DFT results

formula  symmetry  case  theory  remark  result
SiGe (F-43m) with Sn replacing 3.12% of the Ge atoms (7.3×10²⁰ cm⁻³)  -  neutral dopants arranged periodically in an ordered alloy, fixed undoped r2SCAN cell, without spin-orbit interaction  r²SCAN  the same calculation in HSE06 missed its lab check  theoretical change in Eg with doping (host-like valence edge to host-like conduction edge) -0.023 eV
initially bare bixbyite Y2O3(111), after adsorbing 3.1 HF per nm²  -  removal of one surface atom as H2O(g), 1.94 nm² cell  r²SCAN+rVV10  not checked against measurements; an upper bound  lowest-energy removal cost among the sites examined, any ligands taken off the surface 1.75 eV
Ru–Tl pair (neutral atoms, isolated)  -  ΔE = E_pair − ΣE_atom, lowest electronic state identified  scalar-relativistic r²SCAN  not checked against measurements  energy relative to the separated atoms at R = 0.4 Å 8028.9 eV; energy relative to the separated atoms at R = 0.45 Å 5598.0 eV; energy relative to the separated atoms at R = 0.5 Å 4014.9 eV; energy relative to the separated atoms at R = 0.6 Å 2217.8 eV; energy relative to the separated atoms at R = 0.7 Å 1284.2 eV; energy relative to the separated atoms at R = 0.8 Å 756.5 eV
regular C-C bond with added 2 F near the interface of SiO2 on the polar faces of 4H-SiC (model 4)  -  depth 1.1 Å in the 4H-SiC, SiO₂ on Si-face (0001), interface 1  HSE06  one site in one model; the defect moves or rebonds away from this site  total spin magnetization in charge state +2 0.00 μ_B
I loss from adsorbed SiI₃N(C(CH₃)(NCH(CH₃)₂))(CH(CH₃)₂) to give SiI₂N(C(CH₃)(NCH(CH₃)₂))(CH(CH₃)₂)* and I* on the Si termination of CoSi₂(111)  -  -  RPBE//rev-vdW-DF2  a lower, chelated state may have been missed; the reactant is unbound in this method, so this means little  activation barrier relative to the adsorbed reactant 0.58 eV
tetragonal Al₂Cu  I4/mcm, #140  Ge in solid solution, chemical-potential range limited by precipitation of the pure elements or by vacancies forming spontaneously, without other compounds as competing phases  PBEsol on r²SCAN geometries  the same calculation in r2SCAN missed its lab check  equilibrium Ea for Al-vacancy-assisted diffusion from the ground-state site, Cu-rich 1.88 eV; equilibrium activation energy for diffusion by the Al vacancy mechanism, relative to its most stable site (Al-rich limit) 2.14 eV
gas-phase reaction La(iPr)3 → La(iPr)2 + iPr  -  -  a collision-limit estimate on CCSD(T)//PBE0-D3(BJ)  not checked against measurements; the program warned about an electronic state  log10 of the upper-bound first-order rate constant (s⁻¹) in the high-pressure limit at 200 °C -7.4; log10 of the upper-bound first-order rate constant (s⁻¹) in the high-pressure limit at 300 °C -2.6; log10 of the upper-bound first-order rate constant (s⁻¹) in the high-pressure limit at 400 °C 0.8
amorphous SiO₂ surface with an F coverage of 4.1 nm⁻²  -  ligand transfer F* + SiCl4 → Cl* + SiFCl3, which hands Cl to a top Si atom (originally bonded to 3 O and 1 F), 1.45 nm^2 surface supercell  r²SCAN+rVV10  not checked against measurements; one patch of a glass that a learned potential made  adsorption energy before reaction (negative if bound) -0.53 eV; ΔE_rxn (separated reactants → separated products) 0.03 eV; energy change from the separated reactants to the products as adsorbed, desorption not included -0.13 eV; desorption energy of the volatile product 0.16 eV
monoclinic HfO₂  P2₁/c, #14  Ru in an interstitial position, charge +3, spin 1/2, about Ci symmetry, nucleus: Hf with 7 O at 2.03 to 2.22 Å, 3.0 Å from the atom with the most spin, mean of 2 alike  r²SCAN on HSE06 geometries  hardly checked against measurements for such a metal; the isotropic part lacks core polarization  ¹⁷⁷Hf Fermi contact hyperfine interaction 8.21 MHz; ¹⁷⁷Hf anisotropic hyperfine parameter b (A∥ = a + 2b) 0.44 MHz
the reaction SiBr2N(CH3)2* → N(CH3)2* + SiBr2* on Si-terminated TiSi(210) (axes b < c < a)  -  -  harmonic transition-state theory on optB88-vdW//rev-vdW-DF2  the same calculation in rev-vdW-DF2 missed its lab check on barriers  decadic logarithm of the forward rate coefficient in s⁻¹ at 200 °C 4.4; decadic logarithm of the forward rate coefficient in s⁻¹ at 300 °C 5.7; decadic logarithm of the forward rate coefficient in s⁻¹ at 400 °C 6.7; base-10 logarithm of the per-site reverse rate constant in s⁻¹ at 300 °C and unit coverages 8.8
Ir3Si  I4/mcm  -  optB88-vdW//rev-vdW-DF2  not checked against measurements  harmonic formation free energy at 200 °C -0.316 eV per atom; harmonic formation free energy at 300 °C -0.317 eV per atom; harmonic formation free energy at 400 °C -0.317 eV per atom
one H2O molecule on free-standing monolayer 1H-MoS2 with one Mo vacancy  -  -  RPBE-D3(0) on r²SCAN+rVV10 geometries  r2SCAN+rVV10 missed its lab check on the few such cases measured  physical adsorption energy (negative = energetically favorable) -0.179 eV
gas-phase dissociation Co(EtCp)2 → Co(EtCp) + EtCp  -  -  r²SCAN-D4//ωB97X-D3(BJ)  not checked against measurements  D_0 4.05 eV
monoclinic ZrO₂  P2₁/c, #14  Cu substituting for Zr, charge -2, spin 1/2, about C1 symmetry, nucleus: Zr with 7 O at 2.01 to 2.31 Å, 3.6 Å from the atom with the most spin  HSE06  not checked against measurements  quadrupole interaction constant eQV_zz/h for zirconium-91 -30.4 MHz; EFG asymmetry parameter η 0.18
gas-phase reaction Hf(MeCp)2Me(OMe) + HF → Hf(MeCp)2F(OMe) + CH4  -  -  ωB97M-V//PBE0-D3(BJ)  not checked against measurements; the barrier from the reactants' complex may be much higher  single-step enthalpy of the transition state relative to separated reactants at 298 K 4.4 kJ/mol; activation Gibbs energy ΔG‡ at 298 K and 1 bar for a single step, with separated reactants as the zero of energy 52 kJ/mol; activation Gibbs energy ΔG‡ at 500 K and 1 bar for a single step, with separated reactants as the zero of energy 83 kJ/mol; activation Gibbs energy ΔG‡ at 700 K and 1 bar for a single step, with separated reactants as the zero of energy 114 kJ/mol
zincblende GaAs  -  B in an interstitial position  r²SCAN  -  boron Bader net charge at a total defect charge of +1 0.01 e; boron Bader net charge at a total defect charge of 0 -0.33 e; boron Bader net charge at a total defect charge of -1 -0.29 e
S/θ-TaN(0001) (single adatom, clean Ta-terminated surface)  -  -  rev-vdW-DF2  the same calculation in r2SCAN+rVV10 missed its lab check on barriers  hopping barrier along the easiest diffusion direction 0.731 eV
D019 YAl₃  P6₃/mmc, #194  crystal structure from r2SCAN  r²SCAN + Boltzmann transport with a constant mean free path  this method missed its lab check; so anisotropic that a polycrystal's value can lie far from the mean  Hall carrier concentration nH at 295 K (from the magnitude of the mean RH) 3.67 ×10²² cm⁻³; Hall-effect mobility at 295 K per nm of carrier mean free path 0.945 cm²/Vs
Pca2₁ Hf₀.₅Zr₀.₅O₂ with 6.25% Ti on the cation sites  -  (111)-oriented film at 0% epitaxial strain, biaxial, one Hf₁₅Zr₁₅Ti₂O₆₄ special quasirandom structure, uniform switching through the t-phase  r²SCAN  the same calculation in r2SCAN+rVV10 missed its lab check; real films switch at far lower fields  theoretical intrinsic coercivity from the steepest slope of the polarization-reversal path, forward 11.1 MV/cm; ideal coercive field from the steepest point of the switching energy profile, backward 13.3 MV/cm
the reaction Ti(cyclo[CCHCHCHCH])Cl3* → TiCl3* + cyclo[CCHCHCHCH]* on N/Ti-terminated TiN(100)  -  -  RPBE//rev-vdW-DF2  this method puts whole depositions too far uphill  energy change of the surface reaction, each species adsorbed on its own 1.39 eV
HF + In(OH)₂(NHInF(OH)(H₂O))(H₂O) = In(OH)₂(NH₂)(H₂O) + InF₂(OH)(H₂O) (aqueous, left to right)  -  non-ionized species at 1 mol·L⁻¹ in pure water, solvent not modeled explicitly  ωB97M-V/C-PCM//B3LYP-D4  checked against only a few measurements  Gibbs free energy change for the reaction at 25 °C -23.3 kJ/mol
Si dangling bond (back-bonded to one Ge, one O and one Si) with added S near the interface between HfO₂/SiO₂ and Si₀.₇₅Ge₀.₂₅(001) strained to the Si lattice  -  distance into Si₀.₇₅Ge₀.₂₅ from interface 1: 0.6 Å (upper (001) face of Si₀.₇₅Ge₀.₂₅, SiO₂ overlayer)  r²SCAN  one site in one model; a lower structure may be missing; the passivant also bonds to other atoms; the defect moves or rebonds away from this site; the same calculation in HSE06 missed its lab check  defect transition level (+1/-1) above EV of Si₀.₇₅Ge₀.₂₅ 0.04 eV
clean MgO(100) surface  -  surface Mg atom (bonded to 5 O, and to Cl of the adsorbate; 0.1 Å above the adsorbate-free surface's top heavy atom; one of 3 alike) beside intact adsorbed Si2Cl6, coverage 0.71 × 10¹⁴ cm⁻²  r²SCAN ΔSCF on r²SCAN+rVV10 geometries  its lab check passed, but had no case like this; a bond of the surface opens  Mg 2p3/2 chemical shift referenced to the substrate's own Mg 2p3/2 line 0.77 eV; Mg 2p3/2 BE shift from the substrate line (initial-state part only) 0.65 eV; final-state contribution to the Mg 2p3/2 core-level shift relative to the substrate peak 0.12 eV
gaseous Hf(MeCp)Me(OMe)  -  name: methoxo(methyl)(methylcyclopentadienyl)hafnium  ωB97M-V//ωB97X-D3(BJ)  not checked against measurements; more diffuse functions might bind the anion more  adiabatic EA 0.11 eV; vertical detachment energy of the anion 0.14 eV
hexagonal MoP  P6̄m2, #187  unsupported (0001) film with a thickness of 3.02 nm, made, 19 atomic layers, symmetric P termination  PBEsol + non-self-consistent spin-orbit coupling on rescaled r²SCAN geometries  -  g(EF), electronic density of states per atom at the Fermi level 0.464 states/(eV atom)
gas-phase dissociation SiPhF3⁻ → SiF3⁻ + Ph  -  -  ωB97M-V//ωB97X-D3(BJ)  not checked against measurements; the ion is at best metastable; a dipole-bound anion wouldn't show in this basis  dissociation energy D_0 2.19 eV
indium zinc oxide (amorphous, 5 In per 1 Zn)  -  O atom (neighbours Zn at 2.01 Å (which has 5 O), In at 2.17 Å (5 O), In at 2.23 Å (6 O), In at 2.31 Å (6 O); 3.99 Å from the defect) at interstitial H (charge -1; as H on metal; nearest metals In at 2.0 Å, In at 2.0 Å, In at 2.7 Å, In at 3.1 Å and In at 3.2 Å)  r²SCAN  such values missed their lab check; a learned potential made the glass; usually not the lowest form at this charge; includes a lasting rearrangement of the glass  ¹⁷O QCC (C_Q) -2.60 MHz; EFG asymmetry parameter η 0.77
gaseous SnCp(OH)  -  name: (cyclopentadienyl)(hydroxo)tin  ωB97M-V without VV10//ωB97X-D3(BJ)  -  net dipole moment 1.81 D
amorphous InGaZnO₄ cooled from the melt at 270 K/ps  -  O atom (neighbours Ga at 1.84 Å (which has 4 O), Zn at 1.98 Å (4 O), Zn at 2.15 Å (4 O), In at 2.20 Å (5 O)), defect-free, melt-quenched sample 2, broadened by 1 eV, energy scale aligned to the experimental peak of ZnO  r²SCAN with a full core hole  not checked against measurements; a learned potential made the glass  O K-edge XAS peak cross-section (1st of 3 peaks) 1.14 Mb; O K-edge absorption cross section at the 2nd of 3 peaks 0.94 Mb; O K-edge absorption cross section at the 3rd of 3 peaks 0.52 Mb
an isolated pair of neutral Fe and Cs atoms  -  lowest electronic state found, relative to the separate atoms  scalar-relativistic CCSD(T)  not checked against measurements  energy relative to the separated atoms at R = 1.5 Å 18.46 eV; energy relative to the separated atoms at R = 1.6 Å 12.15 eV; energy relative to the separated atoms at R = 2 Å 2.615 eV; energy relative to the separated atoms at R = 2.2 Å 1.169 eV; energy relative to the separated atoms at R = 2.4 Å 0.459 eV; energy relative to the separated atoms at R = 2.6 Å 0.079 eV
cubic Ir  Fm3̄m, #225  stretched along [210], otherwise unconstrained  r²SCAN  past the first instability in r2SCAN  ε_trans (⊥ load, ⊥ [001]) at ε_axial = +8.8% -1.3 %; ε_trans (⊥ load, ⊥ [001]) at ε_axial = +10% -1.4 %; ε_trans (⊥ load, ⊥ [001]) at ε_axial = +11.2% -1.6 %; ε_trans (⊥ load, ⊥ [001]) at ε_axial = +12.5% -1.7 %
gaseous CrO(OH)  -  name: hydroxooxochromium  B2GP-PLYP-D3(BJ)//ωB97X-D3(BJ)  not checked against measurements; the double hybrid and the other functionals disagree  VIE 9.70 eV